[HISS] SrMnBi2 (C2), neutral manganese-site vacancy (VMn) (site 2 of 2), 32-atom cell: largest spin moment on one atom = 4.497 μB
[MGGAC] alpha-manganese(II) molybdate (remark: not the ground state): largest spin moment on one atom = 4.512 μB
[LDA] Li2BaMnV2O8 (P-3): largest spin moment on one atom = 4.285 μB
[r2SCAN+rVV10] Sr6Hf6HO17 (I422) (remark: doubtful: the moment doesn't fit the electron count, so bands are partly filled on this k-mesh): largest spin moment on one atom = 0.059 μB